Relaxed structures from a DFT study of Ba on Ge's site in Ge4Se3S (P-1)

They can include metastable forms and reference structures, such as a clean host or a free molecule. Learned potentials proposed many of the starting structures, and made any amorphous part.

A periodic cell (BaGe31S8Se24), relaxed in r2SCAN+rVV10:
64
Lattice="-11.7588 0.0165 -0.0215 3.5389 -2.9523 -10.8487 -3.7098 -11.5476 0.0072" pbc="T T T"
Ba -11.422 -13.665 -9.995
Ge -5.747 -13.497 -9.454
Ge -6.956 -7.656 -9.49
Ge -1.053 -7.7 -9.487
Ge -3.407 -10.602 -9.404
Ge -9.397 -10.454 -9.411
Ge -4.511 -4.821 -9.35
Ge 1.222 -4.693 -9.408
Se -2.723 -13.743 -9.231
Se -5.932 -10.956 -9.23
Se -0.129 -10.682 -9.194
Se -3.557 -8.06 -9.218
Se -9.442 -7.939 -9.191
Se -1.246 -5.14 -9.184
Se -8.325 -13.846 -9.116
Se -7.027 -5.157 -9.076
S -8.873 -10.896 -7.044
S -2.994 -10.901 -7.032
Se -6.506 -8.038 -7.01
Se -0.673 -7.909 -6.966
S -4.082 -5.191 -6.995
S -10.013 -5.047 -7.028
Se -1.774 -2.223 -6.943
Ge -2.935 -13.342 -6.76
Ge -6.476 -10.58 -6.759
Se -7.653 -2.179 -6.843
Ge -0.593 -10.485 -6.747
Ge -3.989 -7.613 -6.729
Ge -9.924 -7.452 -6.688
Ge -1.702 -4.773 -6.688
Ge -8.856 -13.312 -6.631
Ge -7.636 -4.679 -6.555
Ge -8.905 -1.217 -4.336
Ge -10.179 -9.741 -4.196
Ge -4.353 -9.738 -4.196
Ge -2.023 -6.894 -4.172
Ge -11.299 -3.982 -4.233
Ge -3.181 -1.159 -4.159
Ge -7.903 -6.93 -4.128
Ge -5.478 -3.959 -4.116
Se -4.329 -12.29 -3.952
S -1.951 -9.338 -3.906
Se -11.265 -6.504 -3.853
Se -10.147 -12.265 -3.802
S -7.812 -9.35 -3.79
Se -5.399 -6.497 -3.814
S -8.924 -3.608 -3.817
S -3.097 -3.566 -3.792
Ge -13.192 -9.652 -1.653
Se -4.864 -9.362 -1.678
Se -10.73 -9.347 -1.692
Se -11.858 -3.616 -1.718
Se -9.447 -0.669 -1.732
Se -2.464 -6.455 -1.648
Se -8.358 -6.439 -1.626
Se -5.991 -3.575 -1.623
Ge -0.205 -1.17 -1.569
Se -3.556 -0.689 -1.625
Ge -7.389 -9.707 -1.414
Ge -8.51 -3.897 -1.422
Ge -2.628 -3.926 -1.421
Ge -10.843 -6.82 -1.333
Ge -4.957 -6.83 -1.311
Ge -6.067 -1.052 -1.288

A periodic cell (BaGe31S8Se24), relaxed in r2SCAN+rVV10 with forces of up to 0.28 eV/Å left:
64
Lattice="-11.7588 0.0165 -0.0215 3.5389 -2.9523 -10.8487 -3.7098 -11.5476 0.0072" pbc="T T T"
Ge -11.813 -13.371 -9.69
Ge -9.353 -10.541 -9.562
Ge -5.89 -13.427 -9.547
Ge -6.968 -7.703 -9.514
Ge -1.062 -7.607 -9.498
Ge 1.33 -4.706 -9.487
Se -0.09 -10.894 -9.445
Ge -3.467 -10.578 -9.367
Ge -4.494 -4.85 -9.434
Se -8.378 -13.852 -9.284
Se -6.017 -10.887 -9.29
Se -9.472 -8.013 -9.251
Se -3.573 -8.015 -9.257
Se -1.191 -5.049 -9.289
Se -2.54 -13.735 -9.244
Se -7.018 -5.183 -9.238
S -8.889 -10.967 -7.163
Se -7.592 -2.238 -7.163
S -4.056 -5.179 -7.067
S -9.944 -5.037 -7.129
S -3.289 -10.882 -7.014
Se -6.51 -8.023 -7.016
Se -0.673 -7.729 -7.015
Se -1.828 -2.205 -7.045
Ge -8.787 -13.369 -6.814
Ge -6.436 -10.575 -6.796
Ge -3.986 -7.604 -6.762
Ge -9.95 -7.422 -6.758
Ge -7.57 -4.755 -6.783
Ge -1.665 -4.784 -6.775
Ge -3.08 -13.237 -6.702
Ba -12.026 -10.757 -6.306
Ge -4.35 -9.781 -4.224
Ge -2.003 -6.934 -4.218
Ge -5.443 -3.985 -4.162
Ge -3.142 -1.185 -4.179
Ge -7.878 -6.905 -4.133
Ge 0.415 -3.968 -4.117
Se -4.322 -12.319 -3.859
Ge -10.142 -9.624 -3.94
Se -11.252 -6.488 -3.85
Ge -9.081 -1.228 -3.948
Se -10.226 -12.234 -3.795
S -1.949 -9.371 -3.836
Se -5.382 -6.51 -3.826
S -3.066 -3.586 -3.808
S -7.82 -9.322 -3.722
S -8.953 -3.566 -3.741
Se -4.824 -9.408 -1.708
Se -2.425 -6.48 -1.704
Se -11.873 -3.57 -1.652
Se -5.965 -3.586 -1.659
Se -3.542 -0.708 -1.661
Se -10.775 -9.308 -1.559
Se -8.328 -6.448 -1.624
Se -9.476 -0.67 -1.554
Ge -13.32 -9.655 -1.458
Ge -2.624 -3.959 -1.421
Ge -7.316 -9.734 -1.328
Ge -4.896 -6.89 -1.281
Ge -10.837 -6.755 -1.313
Ge -8.461 -3.946 -1.345
Ge -6.03 -1.08 -1.295
Ge -0.244 -1.064 -1.323

A periodic cell (BaGe31S8Se24, charge +2), relaxed in r2SCAN+rVV10:
64
Lattice="-11.7588 0.0165 -0.0215 3.5389 -2.9523 -10.8487 -3.7098 -11.5476 0.0072" pbc="T T T"
Ge -1.452 -7.59 -9.797
Ge -9.369 -10.57 -9.655
Ge -7.158 -7.654 -9.651
Ge -11.76 -13.474 -9.619
Ge -5.744 -13.415 -9.497
Ge -3.482 -10.295 -9.519
Ge -4.494 -4.754 -9.499
Se -0.041 -10.999 -9.425
Se -4.004 -7.787 -9.449
Ge 1.38 -4.838 -9.38
Se -8.272 -13.755 -9.282
Se -9.715 -8.025 -9.327
Se -7.045 -5.142 -9.313
Se -5.883 -10.895 -9.115
Se -1.158 -5.163 -9.135
Se -2.464 -13.844 -8.987
S -8.806 -10.99 -7.202
S -2.846 -10.046 -7.155
Se -1.505 -8.22 -7.209
Se -6.888 -7.948 -7.07
S -4.166 -5.017 -7.094
Se -7.478 -2.294 -7.128
S -9.795 -5.261 -7.048
Se -1.721 -2.286 -6.949
Ge -9.528 -7.637 -6.811
Ge -4.174 -7.439 -6.828
Ge -7.409 -4.816 -6.797
Ge -4.98 -1.85 -6.815
Ge -6.53 -10.46 -6.669
Ge -1.81 -4.821 -6.652
Ge 0.696 -2.103 -6.428
Ba -11.777 -10.798 -6.288
Ge -4.306 -9.727 -4.172
Ge -11.247 -3.997 -4.214
Ge -5.461 -3.988 -4.157
Ge -3.108 -1.167 -4.159
Ge -7.861 -6.922 -4.086
Ge -2.055 -6.945 -4.144
Se -4.259 -12.275 -3.908
Se -11.289 -6.505 -3.943
Ge -9.004 -1.25 -3.912
Ge -10.078 -9.629 -3.827
S -1.884 -9.376 -3.794
Se -5.394 -6.508 -3.795
S -8.911 -3.616 -3.793
S -3.073 -3.595 -3.838
Se -10.149 -12.253 -3.744
S -7.75 -9.334 -3.689
Se -11.883 -3.567 -1.781
Se -4.774 -9.438 -1.663
Se -2.446 -6.47 -1.665
Se -8.374 -6.448 -1.638
Se -5.973 -3.566 -1.643
Se -3.475 -0.725 -1.621
Se -10.716 -9.31 -1.474
Ge -2.638 -3.932 -1.48
Se -9.429 -0.683 -1.538
Ge -13.27 -9.673 -1.428
Ge -10.876 -6.759 -1.368
Ge -8.496 -3.925 -1.373
Ge -0.201 -1.065 -1.363
Ge -7.267 -9.75 -1.315
Ge -5.979 -1.056 -1.258
Ge -4.898 -6.928 -1.231

A periodic cell (BaGe31S8Se24), relaxed in r2SCAN+rVV10:
64
Lattice="-11.7588 0.0165 -0.0215 3.5389 -2.9523 -10.8487 -3.7098 -11.5476 0.0072" pbc="T T T"
Ge -5.934 -13.394 -9.591
Ge -1.117 -7.634 -9.596
Ge -11.704 -13.472 -9.537
Ge -9.242 -10.553 -9.452
Ge -3.464 -10.533 -9.49
Ge -6.961 -7.62 -9.549
Ge 1.348 -4.876 -9.457
Ge -4.587 -4.741 -9.475
Se -2.467 -13.861 -9.327
Se -0.027 -10.928 -9.34
Se -8.413 -13.75 -9.164
Se -5.971 -10.877 -9.204
Se -9.45 -8.029 -9.24
Se -3.596 -8.02 -9.219
Se -7.089 -5.107 -9.16
Se -1.183 -5.135 -9.225
S -2.931 -10.97 -7.122
Se -0.65 -7.984 -7.075
S -9.99 -5.147 -7.076
S -4.087 -5.126 -7.07
Se -1.765 -2.226 -7.073
S -8.856 -10.875 -7.049
Ge -0.511 -10.457 -6.963
Se -6.537 -7.969 -7.029
Se -7.626 -2.198 -7.019
Ge 0.696 -1.895 -6.956
Ge -8.81 -13.286 -6.666
Ge -6.463 -10.496 -6.694
Ge -9.885 -7.557 -6.732
Ge -4.027 -7.531 -6.705
Ge -7.61 -4.758 -6.656
Ge -1.718 -4.765 -6.725
Ba -12.987 -12.354 -4.479
Ge -11.265 -4.072 -4.152
Ge -6.957 -12.644 -4.074
Ge -10.084 -9.804 -4.139
Ge -4.394 -9.721 -4.058
Ge -2.031 -6.956 -4.109
Ge -7.932 -6.895 -4.089
Ge -5.494 -3.914 -4.11
Se -9.909 -12.295 -3.856
Se -5.416 -6.468 -3.853
S -8.922 -3.82 -3.852
S -7.758 -9.331 -3.778
Se -11.29 -6.595 -3.82
S -3.115 -3.519 -3.812
Se -4.351 -12.242 -3.745
S -2.003 -9.357 -3.679
Se -11.848 -3.594 -1.659
Se -10.72 -9.424 -1.624
Se -4.879 -9.315 -1.593
Se -8.334 -6.521 -1.578
Se -2.493 -6.412 -1.649
Se -5.999 -3.592 -1.625
Se -3.5 -0.691 -1.566
Ge -8.544 -3.951 -1.515
Ge -2.611 -3.88 -1.454
Ge -7.388 -9.687 -1.397
Ge -4.99 -6.776 -1.358
Ge -6.027 -1.052 -1.356
Se -9.415 -0.69 -1.386
Ge -13.231 -9.738 -1.288
Ge -10.829 -6.91 -1.305
Ge -0.139 -1.089 -1.243

A periodic cell (BaGe31S8Se24, charge +2), relaxed in r2SCAN+rVV10:
64
Lattice="-11.7588 0.0165 -0.0215 3.5389 -2.9523 -10.8487 -3.7098 -11.5476 0.0072" pbc="T T T"
Ge -11.707 -13.496 -9.587
Ge -5.926 -13.411 -9.643
Ge -1.074 -7.594 -9.618
Se -0.005 -10.934 -9.463
Ge -9.21 -10.577 -9.517
Ge -3.449 -10.585 -9.528
Ge -6.944 -7.662 -9.492
Se -2.474 -13.87 -9.382
Ge 1.323 -4.885 -9.436
Ge -4.534 -4.831 -9.399
Se -8.409 -13.833 -9.286
Se -5.971 -10.884 -9.246
Se -9.42 -8.063 -9.25
Se -3.541 -8.071 -9.17
Se -7.064 -5.14 -9.204
Se -1.206 -5.104 -9.203
S -2.902 -10.976 -7.182
S -8.848 -10.943 -7.126
Ge -0.443 -10.421 -7.118
Se -0.616 -7.959 -7.109
S -9.965 -5.147 -7.087
Se -7.619 -2.224 -7.071
Se -1.784 -2.213 -7.121
Ge -3.027 -13.453 -7.016
Se -6.539 -7.986 -6.997
S -4.109 -5.125 -7.021
Ge -8.805 -13.352 -6.776
Ge -6.457 -10.556 -6.745
Ge -9.862 -7.559 -6.749
Ge -7.583 -4.786 -6.746
Ge -1.723 -4.738 -6.709
Ge -4.051 -7.521 -6.619
Ba -12.973 -12.201 -4.706
Ge -10.051 -9.801 -4.212
Ge -7.012 -12.655 -4.124
Ge -4.388 -9.696 -4.097
Ge -7.882 -6.901 -4.133
Ge -1.969 -6.833 -4.12
Ge -5.563 -3.949 -4.091
Se -5.383 -6.498 -3.862
Ge 0.365 -3.786 -3.873
Se -9.908 -12.291 -3.848
Se -4.354 -12.245 -3.822
S -7.748 -9.312 -3.797
Se -11.236 -6.365 -3.806
S -3.184 -3.55 -3.831
S -1.955 -9.311 -3.745
S -9.129 -3.119 -2.974
Se -10.754 -9.372 -1.695
Se -2.494 -6.434 -1.651
Se -4.842 -9.337 -1.627
Se -8.331 -6.538 -1.598
Se -9.511 -1.182 -1.609
Se -3.455 -0.7 -1.601
Ge -13.161 -9.919 -1.533
Se -5.916 -3.607 -1.547
Se -12.117 -3.526 -1.515
Ge -7.353 -9.699 -1.39
Ge -4.981 -6.816 -1.36
Ge -2.848 -3.91 -1.431
Ge -10.844 -6.83 -1.327
Ge -5.993 -1.063 -1.339
Ge -0.338 -1.047 -1.331
Ge -8.276 -4.161 -0.733

A periodic cell (BaGe71S18Se54), relaxed in r2SCAN+rVV10:
144
Lattice="7.2487 8.5952 -10.8559 7.1351 8.7137 10.8612 10.3895 -8.62 10.8881" pbc="T T T"
S 5.525 6.4 -7.06
Se 7.864 9.292 -7.103
Ge 7.909 6.738 -6.766
Ge 7.56 4.635 -4.117
Ge 10.013 7.618 -4.115
Ge 12.34 10.419 -4.113
Se 10.082 5.063 -3.853
S 12.395 7.997 -3.79
Se 4.698 2.187 -1.655
Se 10.581 2.182 -1.638
Se 7.127 5.061 -1.618
Se 13.002 5.089 -1.62
Se 9.506 7.947 -1.613
Se 11.933 10.853 -1.606
Ge 2.171 1.874 -1.457
Ge 8.061 1.842 -1.429
Ge 13.951 1.87 -1.4
Ge 4.606 4.713 -1.352
Ge 12.851 7.626 -1.417
Ge 10.495 4.721 -1.347
Ge 6.989 7.583 -1.35
Ge 9.436 10.474 -1.275
Ge 11.83 13.394 -1.349
Ge 6.056 1.086 1.336
Ge 11.886 1.08 1.338
Ge 17.777 1.103 1.256
Ge 15.658 12.626 1.343
Se 17.707 3.605 1.447
Ge 8.492 3.915 1.448
Ge 10.875 6.83 1.37
Ge 16.745 6.889 1.413
Ge 14.341 3.893 1.524
Ge 13.313 9.688 1.455
Se 3.543 0.714 1.569
Se 9.386 0.684 1.622
Se 15.273 0.711 1.638
Se 5.952 3.615 1.629
Se 11.767 3.611 1.589
Se 8.359 6.463 1.636
Se 14.23 6.463 1.632
Se 16.616 9.46 1.595
Se 13.147 12.237 1.63
Se 15.547 15.163 1.606
Se 10.778 9.369 1.651
S 3.038 3.551 3.719
S 4.117 -2.161 3.786
S 10.008 -2.216 3.814
Se 6.435 0.74 3.846
Se 12.256 0.697 3.849
S 8.905 3.561 3.806
S 7.859 9.334 3.816
S 13.756 9.329 3.814
Se 16.042 12.317 3.842
S 14.541 3.549 3.85
Se 5.375 6.501 3.86
Se 11.282 6.48 3.864
Se 17.117 6.77 3.887
Se 10.184 12.271 3.868
Ge 3.131 1.122 4.047
Ge 6.498 -1.803 4.135
Ge 8.962 1.146 4.121
Ge 14.746 1.193 4.127
Ge 11.332 3.915 4.093
Ge 5.427 3.954 4.108
Ge 7.908 6.902 4.123
Ge 13.821 6.894 4.105
Ge 19.609 7.034 4.129
Ge 10.247 9.715 4.139
Ge 16.15 9.719 4.108
Ge 12.714 12.689 4.121
Ge 18.55 12.724 4.124
Ge 12.383 -1.833 4.154
Ba 17.537 3.737 4.59
Ge 12.066 -3.964 6.726
Ge 6.195 -3.95 6.742
Ge 8.644 -1.005 6.732
Ge 10.975 1.796 6.735
Ge 13.464 4.742 6.709
Ge 7.586 4.78 6.724
Ge 9.912 7.581 6.719
Ge 15.824 7.579 6.719
Ge 12.381 10.55 6.72
Ge 18.266 10.556 6.737
Ge 14.511 -1.013 6.764
Se 14.594 -3.552 7.028
Se 8.715 -3.548 7.023
Ge 16.796 1.697 6.994
Se 7.624 2.231 7.003
Se 13.513 2.201 7.04
Ge 19.422 4.859 6.993
Se 12.434 8 7.012
Se 18.337 7.995 7.049
S 11.031 -0.621 7.068
Se 19.368 2.237 7.109
S 15.875 5.129 7.079
S 9.968 5.154 7.056
S 14.763 10.929 7.06
S 20.641 10.933 7.08
S 16.913 -0.652 7.16
S 21.748 5.162 7.163
Se 9.22 -6.434 9.2
Se 11.646 -3.512 9.211
Se 8.122 -0.648 9.223
Se 10.54 2.261 9.223
Se 7.081 5.13 9.223
Se 12.945 5.115 9.207
Se 9.472 8.046 9.209
Se 15.361 8.007 9.219
Se 13.983 -0.661 9.255
Se 21.234 8.041 9.271
Ge 11.455 -0.983 9.445
Se 16.401 2.227 9.385
Ge 10.41 4.801 9.428
Se 18.82 5.143 9.385
Ge 8.028 1.885 9.51
Ge 16.267 4.799 9.467
Ge 12.851 7.647 9.509
Ge 6.97 7.674 9.505
Ge 9.149 -3.907 9.555
Ge 13.855 1.862 9.56
Ge 18.729 7.713 9.569
Ge 12.947 -4.647 12.195
Ge 14.279 4.022 12.225
Ge 15.342 -1.776 12.251
Ge 17.817 1.072 12.343
Ge 11.897 1.156 12.274
Ge 20.18 3.996 12.264
Ge 10.828 6.882 12.266
Ge 16.702 6.861 12.311
Ge 22.591 6.888 12.327
Se 12.829 -2.099 12.497
Se 15.287 0.759 12.53
Se 17.671 3.618 12.53
Se 11.771 3.692 12.483
Se 14.18 6.547 12.506
Se 20.07 6.531 12.535
S 12.372 0.837 14.652
Se 14.686 3.682 14.726
Ge 14.75 1.142 15.004
Ge 17.209 4.077 15.011
Ge 14.425 -0.991 17.628
Ge 16.881 1.944 17.577
Se 16.942 -0.61 17.885
S 19.261 2.326 17.923

A periodic cell (BaGe31S8Se24), relaxed in HSE06:
64
Lattice="-11.7588 0.0165 -0.0215 3.5389 -2.9523 -10.8487 -3.7098 -11.5476 0.0072" pbc="T T T"
Ge -11.81 -13.37 -9.686
Ge -9.359 -10.538 -9.562
Ge -5.895 -13.419 -9.54
Ge -6.971 -7.69 -9.513
Ge -1.067 -7.601 -9.489
Ge 1.325 -4.7 -9.489
Se -0.093 -10.896 -9.448
Ge -3.476 -10.575 -9.362
Ge -4.499 -4.843 -9.435
Se -8.38 -13.848 -9.279
Se -6.026 -10.879 -9.288
Se -9.471 -8.008 -9.25
Se -1.193 -5.044 -9.288
Se -2.537 -13.731 -9.244
Se -3.572 -8.017 -9.25
Se -7.021 -5.168 -9.24
S -8.887 -10.965 -7.175
Se -7.588 -2.237 -7.177
S -4.058 -5.178 -7.078
S -9.942 -5.039 -7.145
S -3.292 -10.892 -7.02
Se -6.515 -8.014 -7.024
Se -0.676 -7.718 -7.012
Se -1.848 -2.205 -7.048
Ge -8.794 -13.357 -6.816
Ge -6.447 -10.564 -6.804
Ge -3.994 -7.595 -6.768
Ge -9.955 -7.416 -6.765
Ge -7.576 -4.751 -6.791
Ge -1.675 -4.775 -6.783
Ge -3.101 -13.239 -6.72
Ba -12.034 -10.74 -6.342
Ge -4.347 -9.786 -4.211
Ge -1.994 -6.939 -4.208
Ge -5.436 -3.988 -4.151
Ge -3.131 -1.19 -4.175
Ge -7.868 -6.91 -4.131
Ge 0.418 -3.973 -4.114
Se -4.313 -12.321 -3.852
Ge -10.129 -9.629 -3.918
Ge -9.071 -1.243 -3.935
Se -10.221 -12.235 -3.799
S -1.951 -9.371 -3.821
Se -11.245 -6.491 -3.846
Se -5.372 -6.513 -3.826
S -3.066 -3.584 -3.795
S -7.816 -9.32 -3.71
S -8.953 -3.573 -3.727
Se -4.819 -9.413 -1.704
Se -2.426 -6.485 -1.703
Se -11.868 -3.58 -1.657
Se -5.961 -3.592 -1.658
Se -3.539 -0.71 -1.665
Se -8.333 -6.454 -1.631
Ge -13.314 -9.663 -1.454
Se -10.772 -9.318 -1.547
Se -9.472 -0.673 -1.55
Ge -2.618 -3.964 -1.421
Ge -7.312 -9.739 -1.33
Ge -4.897 -6.893 -1.289
Ge -10.837 -6.765 -1.317
Ge -8.457 -3.953 -1.343
Ge -6.025 -1.085 -1.301
Ge -0.236 -1.075 -1.331

A periodic cell (BaGe31S8Se24, charge +2), relaxed in HSE06:
64
Lattice="-11.7588 0.0165 -0.0215 3.5389 -2.9523 -10.8487 -3.7098 -11.5476 0.0072" pbc="T T T"
Ge -1.454 -7.586 -9.778
Ge -9.37 -10.565 -9.66
Ge -11.762 -13.468 -9.619
Ge -7.154 -7.637 -9.648
Ge -5.75 -13.412 -9.489
Ge -3.492 -10.274 -9.511
Ge -4.503 -4.752 -9.511
Se -0.04 -10.994 -9.42
Se -4 -7.782 -9.443
Ge 1.381 -4.832 -9.383
Se -8.274 -13.759 -9.282
Se -9.701 -8.018 -9.337
Se -7.048 -5.128 -9.311
Se -5.892 -10.89 -9.115
Se -1.165 -5.154 -9.14
Se -2.468 -13.851 -8.983
S -8.823 -10.993 -7.219
S -2.843 -10.029 -7.154
Se -1.52 -8.221 -7.2
Se -6.891 -7.935 -7.08
S -9.782 -5.26 -7.059
S -4.177 -5.025 -7.112
Se -7.482 -2.281 -7.141
Se -1.742 -2.293 -6.948
Ge -9.512 -7.628 -6.824
Ge -4.18 -7.431 -6.832
Ge -7.412 -4.805 -6.804
Ge -4.991 -1.847 -6.821
Ge -6.554 -10.45 -6.683
Ge -1.824 -4.822 -6.672
Ge 0.677 -2.121 -6.435
Ba -11.782 -10.794 -6.293
Ge -4.293 -9.739 -4.156
Ge -11.235 -4.008 -4.198
Ge -3.101 -1.169 -4.15
Ge -2.049 -6.952 -4.131
Ge -7.856 -6.928 -4.083
Ge -5.455 -3.983 -4.141
Se -4.248 -12.288 -3.911
Se -11.285 -6.508 -3.938
Ge -8.991 -1.247 -3.908
Ge -10.07 -9.642 -3.815
S -1.881 -9.372 -3.774
Se -5.388 -6.512 -3.802
S -8.902 -3.605 -3.777
S -3.072 -3.589 -3.833
Se -10.144 -12.255 -3.748
S -7.75 -9.334 -3.676
Se -11.881 -3.571 -1.786
Se -4.767 -9.444 -1.658
Se -2.444 -6.475 -1.661
Se -8.374 -6.453 -1.638
Se -5.972 -3.569 -1.636
Se -3.471 -0.732 -1.619
Se -10.716 -9.322 -1.467
Ge -2.635 -3.938 -1.486
Se -9.424 -0.688 -1.533
Ge -13.269 -9.681 -1.417
Ge -10.875 -6.767 -1.38
Ge -8.495 -3.931 -1.365
Ge -0.196 -1.073 -1.374
Ge -7.259 -9.759 -1.315
Ge -4.896 -6.933 -1.257
Ge -5.974 -1.06 -1.262

A periodic cell (BaGe31S8Se24), relaxed in DD-RSH-CAM:
64
Lattice="-11.7588 0.0165 -0.0215 3.5389 -2.9523 -10.8487 -3.7098 -11.5476 0.0072" pbc="T T T"
Ge -11.811 -13.371 -9.698
Ge -9.356 -10.539 -9.566
Ge -5.895 -13.421 -9.549
Se -0.096 -10.893 -9.452
Ge -6.972 -7.692 -9.522
Ge -1.068 -7.603 -9.5
Ge 1.327 -4.703 -9.493
Ge -3.473 -10.576 -9.365
Ge -4.495 -4.846 -9.438
Se -8.382 -13.848 -9.279
Se -6.026 -10.878 -9.289
Se -3.576 -8.015 -9.251
Se -1.195 -5.043 -9.29
Se -2.54 -13.73 -9.243
Se -9.475 -8.007 -9.25
Se -7.022 -5.168 -9.241
S -8.886 -10.965 -7.174
Se -7.588 -2.235 -7.179
S -4.059 -5.178 -7.074
S -9.943 -5.038 -7.141
S -3.292 -10.887 -7.016
Se -6.518 -8.011 -7.022
Se -0.683 -7.717 -7.013
Se -1.852 -2.204 -7.046
Ge -8.792 -13.358 -6.807
Ge -6.446 -10.565 -6.795
Ge -3.993 -7.595 -6.757
Ge -9.955 -7.415 -6.754
Ge -7.576 -4.752 -6.782
Ge -1.674 -4.778 -6.774
Ge -3.101 -13.236 -6.707
Ba -12.033 -10.739 -6.342
Ge -4.346 -9.785 -4.221
Ge -1.995 -6.941 -4.219
Ge -5.436 -3.987 -4.161
Ge -3.132 -1.192 -4.186
Ge -7.867 -6.912 -4.14
Ge 0.418 -3.974 -4.123
Se -4.31 -12.324 -3.854
Ge -10.127 -9.624 -3.921
Ge -9.075 -1.246 -3.939
Se -10.22 -12.235 -3.801
S -1.95 -9.372 -3.825
Se -11.242 -6.494 -3.847
Se -5.368 -6.515 -3.827
S -3.065 -3.585 -3.799
S -7.812 -9.321 -3.712
S -8.952 -3.577 -3.73
Se -4.816 -9.415 -1.703
Se -2.423 -6.485 -1.704
Se -11.867 -3.581 -1.655
Se -5.96 -3.592 -1.659
Se -3.535 -0.71 -1.666
Se -8.33 -6.455 -1.631
Ge -13.317 -9.659 -1.451
Se -10.771 -9.319 -1.542
Se -9.47 -0.673 -1.546
Ge -2.621 -3.961 -1.417
Ge -7.312 -9.737 -1.324
Ge -4.897 -6.892 -1.279
Ge -10.837 -6.763 -1.307
Ge -8.46 -3.951 -1.338
Ge -6.025 -1.083 -1.293
Ge -0.237 -1.073 -1.32

A periodic cell (BaGe31S8Se24, charge +2), relaxed in DD-RSH-CAM:
64
Lattice="-11.7588 0.0165 -0.0215 3.5389 -2.9523 -10.8487 -3.7098 -11.5476 0.0072" pbc="T T T"
Ge -1.454 -7.581 -9.798
Ge -9.367 -10.569 -9.663
Ge -7.157 -7.633 -9.652
Ge -11.76 -13.471 -9.631
Ge -5.744 -13.411 -9.497
Ge -3.486 -10.277 -9.517
Ge -4.497 -4.759 -9.509
Se -0.042 -10.994 -9.436
Se -4.005 -7.781 -9.448
Ge 1.385 -4.839 -9.386
Se -8.271 -13.762 -9.28
Se -9.706 -8.022 -9.333
Se -7.047 -5.121 -9.312
Se -5.89 -10.885 -9.117
Se -1.161 -5.148 -9.137
Se -2.464 -13.852 -8.979
S -8.819 -10.992 -7.214
S -2.844 -10.031 -7.157
Se -1.523 -8.22 -7.215
Se -6.887 -7.941 -7.078
S -9.79 -5.253 -7.053
S -4.178 -5.023 -7.103
Se -7.489 -2.293 -7.144
Se -1.75 -2.292 -6.949
Ge -9.514 -7.623 -6.812
Ge -4.179 -7.433 -6.823
Ge -7.414 -4.816 -6.793
Ge -4.995 -1.845 -6.814
Ge -6.548 -10.456 -6.668
Ge -1.824 -4.821 -6.658
Ge 0.674 -2.105 -6.425
Ba -11.78 -10.79 -6.294
Ge -4.304 -9.733 -4.17
Ge -11.229 -4.006 -4.208
Ge -5.454 -3.977 -4.158
Ge -3.098 -1.177 -4.16
Ge -2.047 -6.957 -4.141
Ge -7.85 -6.934 -4.088
Se -4.241 -12.284 -3.909
Se -11.284 -6.504 -3.943
Ge -8.989 -1.25 -3.911
Ge -10.079 -9.63 -3.821
S -1.892 -9.378 -3.783
Se -5.38 -6.502 -3.798
S -8.896 -3.61 -3.779
S -3.068 -3.598 -3.84
Se -10.135 -12.25 -3.748
S -7.756 -9.341 -3.674
Se -11.882 -3.577 -1.787
Se -4.76 -9.45 -1.655
Se -2.447 -6.47 -1.663
Se -8.379 -6.457 -1.638
Se -5.977 -3.577 -1.641
Se -3.475 -0.725 -1.622
Se -10.704 -9.327 -1.454
Ge -2.64 -3.928 -1.481
Se -9.428 -0.687 -1.527
Ge -13.264 -9.674 -1.422
Ge -10.883 -6.77 -1.37
Ge -8.5 -3.931 -1.36
Ge -0.202 -1.074 -1.359
Ge -7.255 -9.751 -1.307
Ge -5.978 -1.065 -1.255
Ge -4.898 -6.938 -1.239
